First-principles data

At the DFT-PBEsol level, a (001) slab of Pd3Ta in Pmmn (9.7 Å thick film) shows a calculated energy gap of 0.0 eV. According to WC, Al4Ag3Cu2 in Fmm2 (remark: doubtful: it includes the strain energy of another functional's geometry) has a mixing energy relative to Cu5Al4 and Ag5Al4 in the I4/mmm structure of 39.46 meV per atom. At the DFT-r2SCAN level, the W(Si) defect (site 1 of 3) in HP2-silicon(IV) sulfide (1/12 substitution) shows a substitution energy of 2.1 eV. When undoped TiS2 (P-3m1) is measured, the band gap is 0.2 eV (approximate, degenerate semiconductor). At the HSE06+D3(BJ) level, the La(Ti) defect in 1T-titanium disulphide in P-3m1 (1/9 substitution) shows a calculated largest eigenvalue gap in the neighborhood of the Fermi level of 0.680 eV and a calculated highest occupied to lowest unoccupied eigenvalue gap of 0.000 eV. At the r2SCAN+rVV10 level, a (100) slab of AlCo3Si5 in C2/c (11.4 Å thick film) shows a calculated energy gap of 0.0 eV. According to DFT (LDA), Ag2CuSnTe4 in I-42m has a density of electronic states g(E) within roughly 0.4 eV on either side of the Fermi level of 0.447 states/eV per atom. According to DFT-PBEsol, W3Fe in Fm-3m has a density of electronic states g(E) within roughly 0.4 eV on either side of the Fermi level of 0.753 states/eV per atom, an electron spin polarization in an energy window around E_F of 25.84 % and a largest local spin magnetic moment μ_spin of 1.840 Bohr magnetons. At the DFT-HSE06 level, Ge substituting for O (5-fold site) in YAlO3 in Pnma (1 in 24) shows a substitution energy of 12.9 eV. According to SevenNet-l3i5 (machine-learned potential), a (0001) slab of HoOF (holmium oxide fluoride) in R-3m (12.5 Å thick film) has a surface energy of 1.1 J/m^2. At the HISS level, a (001) slab of ZrZn2Ge2 in Cmcm (7.6 Å thick film) (remark: doubtful: it includes the strain energy of another functional's geometry) shows a surface energy of 1.4 J/m^2. According to rVV10, a two-dimensional structure of ordered ZrSe1.5Te0.5 in Cm (thickness 1 layer) has a vacuum work function of 5.2 eV. At the DFT-r2SCAN level, Li substituting for Na (8-fold site) in Na2PtSe2 in Cmc21 (1 in 12) shows a unit-cell edge length a of 3.706 Å, a unit cell dimension b of 10.63 Å, a lattice constant c of 11.37 Å, an avg. dopant–NN distance (8 neighbors) of 3.059 Å and a relative change in volume per atom of -0.604 %.